First-principles data

According to DFT-r2SCAN, hexagonal AsMgRu(10-10) surface (P-62m) (17.3 Å film) has an average nearest-neighbor distance ⟨d_NN⟩ of 2.547 Å, a separation of the film's two opposite outermost atomic planes of 16.10 Å and a minimum atomic pair distance r_min of 2.422 Å.
At the DFT-PBEsol level, an indium atom occupying a calcium lattice site (site 3 of 3) in rhombohedral Ca3Gd4O9 (R3) (1 in 6) shows a ΔE_sub of 4.40 eV.
At the DFT (LDA) level, monoclinic AlNi2P (P21/c) shows a theoretical electronic band gap of 0.00 eV.
According to DFT-PBEsol, the (100) surface of WRu3 (I4/mmm) (7.6 Å film) has a density of electronic states g(E) within roughly 0.2 eV on either side of the Fermi level of 1.072 states/eV per atom.
According to DFT-PBEsol, rhombohedral C2Nb3(0001) surface (R-3c) (15.0 Å film) has a surface energy of 3.49 J/m².
At the DFT-PBEsol level, Zn substituting for Pt in Ti2Pt2Pd (P4/mbm) (1 in 12) shows a density of electronic states g(E) within roughly 0.4 eV on either side of the Fermi level of 0.726 states/eV per atom.
At the DFT-r2SCAN level, tetragonal Ag4BaPd2 (I4/mmm) shows a unit-cell parameter a of 7.104 Å and a lattice parameter c of 5.553 Å.
According to r2SCAN+rVV10, an indium atom occupying a zinc lattice site in hexagonal SrZn2 (P6/mmm) (1 in 24) has a density of electronic states g(E) within roughly 0.4 eV on either side of the Fermi level of 0.657 states/eV per atom.
At the DFT-r2SCAN level, tetragonal FeHf2PtSb2(110) surface (I-42d) (6.6 Å film) (remark: doubtful) shows an E_vac − E_CBM of 4.08 eV.
At the r2SCAN+D3(BJ) level, monoclinic Ga2InSe2Te (Cm) shows a mean interlayer spacing ⟨d⟩ of 8.382 Å.
At the DFT-HSE06 level, a palladium atom occupying a gold lattice site in triclinic Au2Cu13 (P-1) (1 in 4) shows a density of electronic states g(E) within roughly 0.4 eV on either side of the Fermi level of 0.234 states/eV per atom.
At the DFT-r2SCAN level, a phosphorus atom occupying a nitrogen lattice site in tetragonal tantalum nitride (I41md) (1 in 18) shows a unit-cell parameter a of 2.926 Å, a lattice parameter c of 10.33 Å, an average bond length at the dopant site (6 nearest neighbors) of 2.347 Å and a ΔV/V (per-atom volumes) of 2.641 %.
At the optB88-vdW level, orthorhombic Mo2Nb2Si10Ta (Fmmm) shows a theoretical electronic band gap of 0.00 eV.
According to DD-r2SCANH, the neutral silicon self-interstitial in orthorhombic BaO8Si2U (Cmcm) (24-atom cell) has a theoretical E_gap (HOMO-LUMO) of 2.935 eV.
At the DFT-PBEsol level, a scandium atom occupying a titanium lattice site (site 1 of 2) in orthorhombic C3MoTi2 (Pnma) (1 in 16) shows a ΔE_sub of 0.60 eV.
According to optPBE-vdW, the (001) surface of Cu4MnSe4 (I-42m) (5.6 Å film) has a magnetization M of 0.33 μB per atom.
According to PET-MAD-S 1.6 (machine-learned potential), the (010) surface of CaMg5Se6 (C2/m) (5.9 Å film) has a surface energy of 1.06 J/m².
According to r2SCAN+rVV10, a neutral Li interstitial in TaNbSi3C5 (P3m1) (40-atom cell, from the pure elements) has a formation energy E_f of 0.67 eV.
At the DFT-r2SCAN level, tetragonal BaIr2Sn2(101) surface (I4/mmm) (4.2 Å film) shows a WF of 4.23 eV.
According to DFT-r2SCAN, a neutral O vacancy (next to 1 Fe, 4 Mg and 1 V) in Mg6VFeO8 (P4/mmm) (32-atom cell) has an average displacement of first-nearest-neighbor atoms away from the defect site of -0.046 Å and a displacement d_max of the most displaced host atom of 0.214 Å.
At the mTASK level, orthorhombic BeCdSe2(100) surface (Pmn21) (7.8 Å film) shows a VBM depth below vacuum of 6.21 eV.
At the DFT-PBEsol level, the (001) surface of BaYBi (I4/mmm) (9.1 Å film) shows a surface energy of 0.28 J/m².
At the DFT-HSE06 level, a neutral selenium monovacancy in orthorhombic S3Sc4Se (Cmmm) (32-atom cell, from the pure elements) (remark: doubtful: it includes the strain energy of another functional's geometry) shows a formation energy E_f of 3.68 eV.
At the DFT-PBEsol level, monoclinic HgSeTe4Zn4 (Cm) shows a unit-cell parameter a of 7.400 Å, a b-axis length of 4.301 Å, a lattice parameter c of 17.73 Å, a theoretical density of 6.248 g/cc, an average nearest-neighbor distance ⟨d_NN⟩ of 2.589 Å and a mean separation ⟨d⟩ between zinc and its 4 closest neighbors of 2.600 Å.